With LAK + Boltzmann transport with a constant relaxation time, we obtain for CuSe2 in Pnnm (r2SCAN structure, axes c < a < b) (remark: the same calculation in r2SCAN missed its lab check on Hall coefficients for a constant mean free path) a low-field Hall coefficient R$_0$ for H ∥ a at T = 295 K of 1.54 ×10⁻¹⁰ m³/C, an ordinary low-field Hall coefficient R$_H$ for B ∥ b at 295 K (negative for electrons) of 2.56 ×10⁻¹⁰ m³/C, an initial slope dρ_H/dB of the ordinary Hall resistivity at 295 K for B ∥ c (negative if electron-like) of 3.62 ×10⁻¹⁰ m³/C and a low-field ordinary Hall constant at 295 K, averaged over field directions (positive if hole-like) of 2.58 ×10⁻¹⁰ m³/C.
With r2SCAN with semicore states, we obtain for an O atom (bonded to 1 In, 1 Ga and 2 Zn at 1.88 to 2.37 Å) in amorphous In-Ga-Zn-O (In:Ga:Zn = 2:1:1) (defect-free quenched configuration #6) (remark: such values missed their lab check; a learned potential made the glass) a C_Q(¹⁷O) of 2.72 MHz.
With r2SCAN+rVV10, we obtain for a Mo atom (bonded to 2 O and 2 Cl, and to 2 Si and 2 Ni of the surface) of intact adsorbed MoO2Cl2 on bare (010) surface of NiSi (space group Pnma, b < a and b < c) (at a coverage of 0.89/nm²) (remark: the thin slab distorts; the surface is metastable, as it has a lower form) a shortest adsorbate–surface Mo–Ni distance of 2.62 Å, a d$_{max}$(Mo–Ni_surf) of 2.95 Å and a height h above the top non-H atom of the adsorbate-free slab of 1.4 Å.
With rev-vdW-DF2, we obtain for adsorbed SiO on the Si-terminated (011) facet of IrSi (axes chosen so that b < a < c) (remark: this method missed its lab check) an adsorption energy E$_{ads}$ (negative = bound) of -3.22 eV and an energy of formation from H$_2$O(g), SiH$_4$(g) and H$_2$(g) of -1.92 eV.
With LAK with a full core hole on r2SCAN geometries, we obtain for an O atom (neighbours Zn at 2.00 Å (which has 3 O), In at 2.09 Å (5 O), Zn at 2.17 Å (5 O), Zn at 2.19 Å (4 O); 2.9 Å from the defect) at an O vacancy (charge 0; the missing O was bonded to 2 In and 2 Zn; nearest metals In at 1.6 Å, Zn at 1.8 Å, Zn at 2.1 Å, In at 2.3 Å and Ga at 3.7 Å) in amorphous In-Ga-Zn oxide (In:Ga:Zn = 5:1:6) (1 eV broadening, energy scale calibrated to ZnO's measured peak) (remark: such values missed their lab check; a learned potential made the glass) an oxygen K-edge photoabsorption onset (defined by σ reaching 0.25 Mb) of 530.82 eV, an O K-edge absorption centroid position in the 528–548 eV window of 538.23 eV, an oxygen K-edge absorption peak energy (1st of 5 peaks) of 532.2 eV, an absorption peak position E$_{peak}$ at the O K edge (peak 2 of 5) of 536.2 eV, an O K-edge XAS peak energy E$_{peak}$ (3rd of 5) of 538.9 eV and an O K-edge NEXAFS peak position (4th of 5) of 543.6 eV.
Calculations on vacant O site in amorphous In$_2$O$_3$ (180-atom model no. 4) with DD-PBE0 (remark: a learned potential made the glass; not checked against measurements; corrected for the glass's own relaxation) yield a defect level +2/0 below E$_C$ (positive = below the CBM), with each charge state at its minimum-energy site of -0.44 eV.
With r2SCAN with HSE06 band edges, we obtain for an O interstitial ($\mathrm{O_{i}}$) in C40 MoSi$_2$ (using elemental reference phases for the atomic chemical potentials) (remark: an unsure finite-size correction; a lower state may be missing; not checked against measurements) a defect formation energy at mid-gap of 0.74 eV and a thermodynamically stable charge state at E$_F$ = E$_{VBM}$ + E$_g$/2 of 0.00 e.
With RPBE//rev-vdW-DF2, we obtain for CH$_3$NCH$_2$* → CH$_3$NCH* + H* on Si/Ti-terminated Ti$_5$Si$_3$(0001) (remark: not checked against measurements; its magnetic state may differ from rev-vdW-DF2's; the program warned about an electronic state) a surface reaction energy ΔE, each adsorbate in its own cell of -1.42 eV.
Calculations on Rh(CH$_2$CHCH$_2$)(CO)* dissociation into Rh(CH$_2$CHCH$_2$)* and CO* on the Al/Rh-terminated RhAl(110) surface with r2SCAN+rVV10//rev-vdW-DF2 (remark: this method puts whole depositions too far uphill) yield a surface reaction energy ΔE, each adsorbate in its own cell of 0.35 eV.
Calculations on the reaction cyclo[CH2CH2CHCHCH]* → CpH* + H* on N-terminated ε-TaN(10-11) with optB88-vdW//rev-vdW-DF2 (remark: not checked against measurements) yield a surface reaction energy ΔE, each adsorbate in its own cell of -0.77 eV.
With r2SCAN+rVV10, we obtain for an unsupported 8-cation-layer Hf$_{0.5}$Zr$_{0.5}$O$_2$ (101) slab cleaved from the tetragonal P42/nmc phase (indexed on a 3.6 × 3.6 × 5.2 Å cell, Hf and Zr in alternate planes, in-plane lattice relaxed, with areas as cut, bare) (remark: not checked against measurements) an average bond length d$_{avg}$ of O coordinated to 3 metal atoms at the surface with higher E$_{vac}$ of 2.19 Å, a mean QTAIM charge of O coordinated by 3 cations at the surface with the higher vacuum level of -1.34 e, an average bond length d$_{avg}$ of O coordinated to 4 metal atoms at the surface with higher E$_{vac}$ of 2.19 Å and a mean QTAIM charge of O coordinated by 4 cations at the surface with the higher vacuum level of -1.34 e.
Calculations on one He atom on unsupported monolayer graphene containing a six-atom ring vacancy with substitutional N at its 6 edge sites (translocation transition state) with r2SCAN+rVV10 yield a host-sheet strain energy E$_{strain}$ of 0.00 eV and a net spin moment of 0.00 μB.
Calculations on InMe3 adsorbed on bare NiAl(110) (coverage 1.08 per nm², reacted: split into InC2H6 (on Al and Ni) and CH3 (on Al and Ni), 1 In-C bond opened) with r2SCAN+rVV10 yield a shortest bond from adsorbate In to surface Al of 3.02 Å, a shortest bond from adsorbate In to surface Ni of 2.71 Å, a shortest bond from adsorbate C to surface Ni of 2.24 Å and a shortest bond from adsorbate C to surface Al of 2.16 Å.
Calculations on the reaction Si-C + H2O → Si-OH + H-C of one molecule with one Si-C bond in amorphous SiOCN with 11% H (modelled as Si40O40N18C10H14) (at one 1.86 Å bond picked as typical, with the attacked Si bonded to 2 O, 1 N and 1 C, and the leaving C to 2 H and 2 Si at angles of 109°, 110° and 112° to the bond, in the product) with r2SCAN+rVV10 (remark: the glass is a bond-switching model) yield a d(Si–C) between the attacked and leaving atoms of 3.12 Å, a distance of the molecule's oxygen atom from the attacked silicon atom of 1.63 Å, a d(O_molecule–H_transferred) of 2.13 Å and a distance between the leaving-group carbon and the transferring hydrogen of 1.08 Å.
With rev-vdW-DF2, we obtain for CH$_3$CH$_2$CH$_2$ on the (110) surface of molybdenum a shortest C–Mo bond length between adsorbate and surface of 2.25 Å, a shortest H–Mo bond length between adsorbate and surface of 2.02 Å, a C-C bond length of the adsorbed species of 1.52 Å and a C-H bond length of the adsorbed species of 1.17 Å.
With transition-state theory on optB88-vdW//r2SCAN+rVV10, we obtain for tricarbonyl(trimethylenemethane)ruthenium adsorbed on a full inhibitor layer of aniline (bound by aniline → C6H6N* + ½ H2; 1.9 per nm²), less one molecule per cell, on clean Ru(0001) surface (in-plane cell area 1.57 nm², pressure of the gas 10 Pa) (remark: not checked against measurements; with estimated vibrations) a log10 θ$_{eq}$ of the intact molecule at 250 °C, neglecting reactions of 0.0.
With rev-vdW-DF2, we obtain for the reaction W((CH3)3CN)2(N(CH3)2)2* + O* → W(CH3C(CH2)(CH3)N)((CH3)3CN)(N(CH3)2)2* + OH* on W(110) a C-H bond length in the transition state (breaking bond) of 1.46 Å, a length of the forming H-O bond in the transition state of 1.23 Å, an imaginary frequency of the transition state (magnitude, rigid slab) of 1291 cm^-1, a net adsorbate charge at the transition state from Bader analysis of -2.34 e and a zero-point energy correction to the forward activation energy of -0.16 eV.
Calculations on a Si dangling bond (backed by three C) with added H near the interface of SiO2 on 4H-SiC(1-100) (0.4 Å into the 4H-SiC from interface 2) with TASK (remark: one site in one model; one charge is only metastable; a lower structure may be missing; the defect moves or rebonds away from this site; the same calculation in HSE06 missed its lab check) yield a thermodynamic transition level ε(+1/0) relative to the 4H-SiC valence band maximum of -0.04 eV.
Calculations on an isolated neutral Al–I atom pair (state: lowest found, energy reference: free atoms) with scalar-relativistic PBE0 (remark: not checked against measurements) yield an interaction energy ΔE$_{int}$ at 2 Å of -1.339 eV and an interaction energy ΔE$_{int}$ at 2.2 Å of -3.141 eV.
Calculations on an ordered monolayer of the carboxylic acid C19H38O2 (R-COOH → RCOO* + H*, R = octadecyl, H* on a surface anion) on alpha-phase Al$_2$O$_3$ with a clean exposed (0001) plane (2-molecule cell, 3.41 molecules/nm²) with rev-vdW-DF2 (remark: this kind of calculation missed its lab check) yield a z$_{max}$(molecules) − z$_{max}$(uncoated surface), excluding H atoms of 16.7 Å.
Calculations on H-adsorbed Si(100) (θ = 6.8 H/nm², clean starting surface: p(2×2), buckled dimers) (1.18 nm² slab cell) with r2SCAN+rVV10 (remark: this method missed its lab check on level shifts) yield a slab VBM vs. vacuum of -5.22 eV and a CBM of the slab vs. vacuum of -3.78 eV.
With r²SCAN, we obtain for Ti substituting for Ta in amorphous TaC (averaged over sites) (remark: not checked against measurements; a learned potential made the glass; sites were chosen for an easy hop of the host's atom) an impurity–vacancy binding energy with a neighboring V_Ta (positive values mean attraction) of -0.06 eV, an E$_m$ into a neighbouring V_Ta of 0.93 eV and a difference in vacancy-mediated diffusion activation energy from Ta self-diffusion, taken as barrier difference less vacancy binding energy of -0.43 eV.
With r2SCAN+rVV10, we obtain for Be and Ge co-doped wurtzite AlN (12.5% and 12.5% of cation sites, respectively) (stress-free, Al$_{36}$Be$_6$Ge$_6$N$_{48}$ SQS supercell, one configuration) (remark: not checked against measurements) an a of 3.076 Å and a cell length c of 4.943 Å.
With r²SCAN, we obtain for tetragonal (P42/nmc) Hf0.5Zr0.5O2 (clamped to the polar phase's (011) plane at -1% biaxial strain, in its own lowest orientation, one quasi-random Hf16Zr16O64 cell) (remark: the same calculation in r2SCAN+rVV10 missed its lab check; functionals disagree widely) a direction-averaged clamped-strain static permittivity of 178.9, a strain-clamped static relative permittivity normal to the film, fourfold axis perpendicular to the film normal of 459.7, a smallest eigenvalue of the static ε$_r$ tensor at zero strain change of 17.5, an intermediate principal component of the static permittivity tensor (clamped) of 59.4 and a greatest principal value of the static relative permittivity tensor at zero strain change of 459.7.